Simulation summary

| Compound | Space group | System | Theory | Remark | Result | observed |
|---|---|---|---|---|---|---|
| NiCo₃B₂ | Fmm2, #42 | - | PET-OMat-S (machine-learned potential) | - | average volume per atom 8.7 Å³ per atom | - |
| Nb₁₁W | Immm, #71 | -1.5% uniaxial strain parallel to [010] | GGA-PBEsol | - | near-Fermi-level density of states (DOS, window half-width ≈ 0.4 eV) 1.283 states/eV per atom; ΔE vs. the undeformed cell 0.780 meV/atom; applied uniaxial stress (σ > 0 for tension) -0.787 GPa | - |
| Co₂PtNiSi₄ | Amm2, #38 | - | r²SCAN | - | computed band gap 0.00 eV | - |
| Ag2SnS2Te | Cmc21 | - | SCAN0 | - | computed min. direct gap 1.998 eV | - |
| BiTlSeTe | P6̄m2, #187 | - | BEEF-vdW | - | single-crystal elastic constant C13 19.67 GPa; single-crystal elastic constant C33 44.56 GPa; single-crystal elastic constant C44 15.67 GPa; ν_VRH 0.285; polycrystalline longitudinal elastic wave velocity v_l 2.578 km/s; transverse elastic wave velocity in the polycrystal 1.414 km/s | - |
| TiPtAu | I4mm, #107 | - | DFT-LDA | doubtful: it includes the strain energy of another functional's geometry | enthalpy of formation -0.74 eV per atom | - |
| SrCaCoMoO₆ | P4/n, #85 | - | r²SCAN | - | near-Fermi-level density of states (DOS, window half-width ≈ 0.4 eV) 0.180 states/eV per atom; maximum local spin moment 2.676 μ_B; relative energy E_rel (reference: I4̄ ordering) 1.080 meV/atom | - |
| Ta₄ReTe₁₀ | Cm, #8 | under biaxial strain of -2% in the (001) plane | HSE | - | computed band gap 0.00 eV | - |
| Pt₂TiTeSe₅ | Cm, #8 | at the lattice parameters of Pt₂PdTeSe₅ | MACE-MPA-0 (machine-learned potential) | doubtful: it relaxed to a cell whose proportions differ from the given one's by over 8% | compression modulus 43 GPa | - |
| Be₂Zn₃Se₂Te₃ | R3m, #160 | - | MGGAC | - | electron effective mass m* 0.25 mₑ | - |
| GaAlSe₃ | Cmc2₁, #36 | under biaxial strain of -1.2% in the (010) plane | r²SCAN+D3(BJ) | - | cell parameter a 3.734 Å; unit-cell parameter b 19.61 Å; c-axis length 6.104 Å; theoretical density 4.959 g cm⁻³; average nearest-neighbor distance ⟨d_NN⟩ 2.397 Å; minimum distance from Al to its nearest neighbors 2.488 Å | - |
| CsInBiH | P3m1, #156 | - | HSE | doubtful | computed band gap 0.49 eV | - |
| cinnabar (mercury sulfide) | - | - | rev-vdW-DF2 | - | electron effective mass m* 0.76 mₑ | HgS (zinc blende, F-43m): electron mass = 0.05 m_e |
| Ti4MoCu3 | P4/mmm | -2.4% uniaxial strain along [100], other dimensions held | r²SCAN | - | net magnetic moment μ 0.28 Bohr magnetons per atom | - |
| CrAs₂Se₆ | R3, #146 | at the lattice parameters of CrP₂Se₆ | sX-LDA | - | net magnetic moment μ 0.24 Bohr magnetons per atom | - |
| Ta₄V₃ | P6/mmm, #191 | - | GGA-PBEsol | without LO-TO splitting | highest optical phonon frequency at Γ 302 1/cm | - |